Task: estimate the r²SCAN result for an H atom (neighbours Zn at 1.74 Å (which has 3 O), In at 1.89 Å (4 O); nearest O at 2.75 and 2.80 Å) at an O vacancy holding two H (charge +2; as one H on metal and a hydroxyl; the missing O was bonded to 2 In, 1 Ga and 1 Zn; nearest metals In at 2.0 Å, Zn at 2.1 Å, Ga at 2.3 Å, In at 2.8 Å and Zn at 3.2 Å) in amorphous InGaZnO4 (remark: such values missed their lab check, which had only other elements; a learned potential made the glass).
Answer: ²H quadrupolar coupling constant (C_Q) 0.048 MHz and η (EFG) 0.50

Q: What does RPBE//rev-vdW-DF2 give for the decomposition of surface-bound CH3C(C)C(CH2)CH2 to surface-bound CH3C(C)C(CH)CH2 and hydrogen adatom on Ru(10-15) (remark: not checked against measurements)?
A: The ΔrE for separately adsorbed species is 0.33 eV.

Q: What does harmonic transition-state theory on RPBE//rev-vdW-DF2 give for the reaction BH2OC(CH3)(CHC(CH3)(O))* → acac* + BH2* on Mo(111) (acac: acetylacetonate)?
A: The log10(kf/s⁻¹) at 200 °C is 10.2, the log10(kf/s⁻¹) at 300 °C is 10.7, the log10(kf/s⁻¹) at 400 °C is 11.0, the 300 °C reverse rate constant per site at unit coverages, log10(k/s⁻¹) is 3.2 and the log10 of the reaction probability per gas-surface collision at 300 °C is 0.0.

Task: estimate the PBEsol ΔSCF on r2SCAN geometries result for the P_{N}–Ga_{i} pair in wurtzite GaN (charge +3, atom: N with 5 Ga at 1.98 to 2.11 Å, 2.0 Å from the defect) (remark: such values missed their lab check).
Answer: binding-energy shift of the N 1s photoemission peak from its position in the defect-free material 1.68 eV

Q: What does CCSD(T)//PBE0-D3(BJ) give for the gas-phase reaction SiH3F → SiHF + H2 (remark: the same calculation in ωB97M-V missed its lab check on main-group barriers)?
A: The activation enthalpy ΔH‡ at 298 K, one step is 279.8 kJ/mol.

Q: What does a collision-limit estimate on r2SCAN-D4//PBE0-D3(BJ) give for the gas-phase reaction Li(thd) → Li + thd (thd: 2,2,6,6-tetramethyl-3,5-heptanedionato) (remark: not checked against measurements)?
A: The log10 of an upper bound on the high-pressure rate constant in s⁻¹ at 200 °C is -34.2, the log10 of an upper bound on the high-pressure rate constant in s⁻¹ at 300 °C is -25.1 and the log10 of an upper bound on the high-pressure rate constant in s⁻¹ at 400 °C is -18.7.

Task: estimate the detailed balance with unit sticking on optB88-vdW//rev-vdW-DF2 result for CH3CH(CH3)NCHCHNC(CH2)CH3 on Ni/Si-terminated NiSi(111) (remark: the same calculation in rev-vdW-DF2 missed its lab check on binding energies).
Answer: log₁₀ of the desorption rate coefficient in s⁻¹ at 200 °C -23.5, log₁₀ of the desorption rate coefficient in s⁻¹ at 300 °C -15.7 and log₁₀ of the desorption rate coefficient in s⁻¹ at 400 °C -10.3

Q: What does HSE06-D3(BJ)//r2SCAN+rVV10 give for the reaction SiH2(g) → SiH2* (addition to dangling bonds; the Si atom bridges the two sites) at the two atoms of the upper terrace's last dimer (bare Si and bare Si) on clean Si(001)-2×1 with rebonded SB steps (4.73 nm² cell) (remark: not checked against measurements; a structure isn't fully relaxed; the steps were kept buckled, though a level form with spins is lower in some methods)?
A: The energy of the product relative to the separated reactants is -3.69 eV.

Q: What does ωB97M-V without VV10//ωB97X-D3(BJ) give for gaseous WSF4 (name: tetrafluorosulfidotungsten)?
A: The dipole moment is 1.11 D.

Q: What does transition-state theory on RPBE with r2SCAN+rVV10's prefactor give for Ru/Pt(2 ML)/Ir(111) (single adatom, pseudomorphic film) (remark: not checked against measurements; the added element's arrangement is assumed)?
A: The single-path hopping rate in the most favorable direction at 25 °C is 3.6e+09 s⁻¹, the single-path hopping rate in the most favorable direction at 100 °C is 1.3e+10 s⁻¹ and the single-path hopping rate in the most favorable direction at 250 °C is 5.9e+10 s⁻¹.

Q: What does RPBE-D3//r2SCAN+rVV10 give for trisilylamine adsorbed on amorphous SiO2 with 4.1 Si-CH3 per nm² (coverage 0.69 per nm², intact) (remark: not checked against measurements; one small patch, and a learned potential made the glass)?
A: The adsorption energy, negative when adsorption is favourable is -0.59 eV.

Task: estimate the transition-state theory on HSE06-D3(BJ)//r2SCAN+rVV10 result for the reaction [CH3O3S]* + MoCl5 → Cl* + [CH3O3S]MoCl4 at a full inhibitor layer of methanesulfonic acid (bound by MeSO3H + NH2* → CH3SO3* + NH3; 3.4 per nm²), less one molecule per cell, on a-Si3N4 slab terminated by NH2 (4.3 nm⁻²) and NH (4.3 nm⁻²) (10 Pa gas pressure, 1.16 nm² cell) (remark: not checked against measurements; from a constrained structure, not a true saddle; its edge-sharing tetrahedra may be unusually reactive; its electronic state is in doubt; one patch of a glass that a learned potential made; the slab has a lower form; with estimated vibrations).
Answer: log10 of the net turnover frequency in s⁻¹ at 250 °C, neglecting competing reactions -20.1, log10 of the net turnover frequency in s⁻¹ at 400 °C, neglecting competing reactions -16.1 and log10 of the net turnover frequency in s⁻¹ at 550 °C, neglecting competing reactions -13.5

Q: What does RPBE on rescaled rev-vdW-DF2 geometries give for substitutional As at the Si site 5.0 Å below the Si/Ti-terminated TiSi(210) surface (axes b < c < a) (remark: the same calculation in rev-vdW-DF2 missed its lab check on pure metals)?
A: The E_subst for As replacing Si, with μ(As) = E(AsH3, gas) − (3/2)E(H2, gas) and μ(Si) = E(solid Si) per atom is 0.00 eV.

Q: What does PBE0-D3(BJ)//ωB97X-D3(BJ) give for the gas-phase dissociative ionization e⁻ + RuCpH → RuCp + H⁺ + 2 e⁻ (remark: not checked against measurements)?
A: The 0 K thermochemical limit for the reaction is 16.71 eV.

Task: estimate the detailed balance with unit sticking on optB88-vdW//rev-vdW-DF2 result for SiH3CH3 on the Si-terminated C49-TiSi2(021) surface (a < c < b) (remark: the same calculation in rev-vdW-DF2 missed its lab check on binding energies).
Answer: log₁₀ of the desorption rate coefficient in s⁻¹ at 200 °C 12.3, log₁₀ of the desorption rate coefficient in s⁻¹ at 300 °C 12.8 and log₁₀ of the desorption rate coefficient in s⁻¹ at 400 °C 13.1

Task: estimate the one-shot HSE06 on r2SCAN+rVV10 orbitals and geometries result for a free-standing (010) film of 6 cation layers cut from monoclinic (P21/c) HfO2 (with 4 H2O taken up on each face per 26 Å² cell) (remark: not checked against measurements; some molecules are loosely bound and turn easily; sensitive to the arrangement of H; the k-mesh can miss a band edge).
Answer: electron affinity from the bulk CBM, averaged over both surfaces 0.60 eV

Task: estimate the rev-vdW-DF2 result for the band of the Al-O stretch of OH bonded to Al (mixed with the bend of OH bonded to Al; motion of the slab's own bonds; the 2nd highest in wavenumber of 3 such; one mode per cell) on a-Al2O3 terminated by OH at an areal density of 7.2 nm⁻² (1.1 nm² surface cell) (remark: not checked against measurements; one small patch, and a learned potential made the glass).
Answer: per-cell infrared absorption intensity for light polarized normal to the surface 3.8 km/mol

Q: What does HSE give for Cu on Ti's site in anatase TiO2 in I41/amd (in its lowest form at each charge) (remark: an unsure charge correction; the supercell may bias an open shell's anisotropy; not checked against measurements)?
A: The ε(-1/-2) − E_VBM at ΔV/V = +1.5% (hydrostatic) is 1.585 eV, the ε(-1/-2) − E_VBM at +2% biaxial (001) strain is 1.588 eV and the defect level E(-1/-2) − Ev, uniaxially stressed along [100] to +1% strain is 1.651 eV.

Q: What does r2SCAN on a learned potential's geometries give for one hydrogen atom introduced into the amorphous Ti35Si22N43 structure (results from individual cells averaged) (remark: a learned potential made the glass)?
A: The mean hop length along the easiest endless path is 1.7 Å.

Task: estimate the transition-state theory on optB88-vdW//r2SCAN+rVV10 result for the reaction MoO2Cl2 → MoOCl2* + O* at a full inhibitor layer of acetylacetone (enol) (bound by Hacac → C5H7O2* + ½ H2; 2.7 per nm²) on bare Co(0001) (1.47 nm² cell, gas at 10 Pa) (remark: not checked against measurements; from a constrained structure, not a true saddle; the inhibitors move aside, over an unknown barrier; the top may be a constrained point on the way into the layer; with estimated vibrations).
Answer: log kb (base 10, backward reaction, s⁻¹) at 400 °C 4.5

Q: What does r2SCAN+rVV10 give for the reaction P=O + HF → P(F)-OH of one molecule with one P=O bond in borophosphosilicate glass (BPSG) with 3 B and 2 P atoms per 14 Si atoms (Si28B6P4O75 cell) (at one 1.45 Å bond picked as typical, with the attacked P bonded to O at 1.45, O at 1.57, O at 1.57 and O at 1.58 Å, and the double bond's O to P at 1.45 Å, the 2nd of 2 such, before the molecule comes) (remark: the glass is a bond-switching model)?
A: The Bader atomic charge Q of the attacked phosphorus centre is 3.75 e and the Bader net atomic charge q(O) of the double-bond oxygen is -1.46 e.

Q: What does RPBE//r2SCAN+rVV10 give for bis(cyclopentadienyl)ruthenium adsorbed on TiN(111) capped by 1 ML O in the next-layer N positions, with one in three O bearing H (surface cell area 0.93 nm²) (remark: not checked against measurements)?
A: The non-dissociative adsorption energy (negative if bound) is 0.13 eV.

Q: What does r2SCAN+rVV10 give for a free-standing (111) film of 3 cation layers cut from monoclinic (P21/c) ZrO2 (with 4 × (O replaced by 2 F) on each face per 49 Å² cell) (remark: not checked against measurements)?
A: The effective coordination number (ECN) in cation layer 1 from the surface, top and bottom averaged is 6.4 and the effective coordination number (ECN) in cation layer 2 from the surface, top and bottom averaged is 6.7.

Q: What does optB88-vdW//rev-vdW-DF2 give for CH3CHCH_ads on copper (111) (remark: the same calculation in rev-vdW-DF2 missed its lab check)?
A: The E_f (vs. CH4(g), H2(g)) is 3.16 eV.